Compound; Symmetry; System; Theory; Remark; Result
the reaction CH3CH2C(O)CHCHCCHCH* + O* → CH3CH2C(O)CCHCCHCH* + OH* on Mo(110); -; -; rev-vdW-DF2; this method missed its lab check; activation barrier from the separately adsorbed reactants 1.39 eV
orthorhombic In₉Ni₄Y₁₁; #65; r2SCAN-relaxed structure, c < a < b; LAK + Boltzmann transport with a constant mean free path; not checked against measurements; "transverse orbital magnetoresistance Δρ/ρ (averaged over three axes, with field times mean free path at 100 T nm) 4.7 %; transverse orbital magnetoresistance Δρ/ρ (averaged over three axes, with field times mean free path at 1000 T nm) 100 %; longitudinal orbital magnetoresistance Δρ/ρ (averaged over three axes, with field times mean free path at 100 T nm) 2.1 %; longitudinal orbital magnetoresistance Δρ/ρ (averaged over three axes, with field times mean free path at 1000 T nm) 23 %"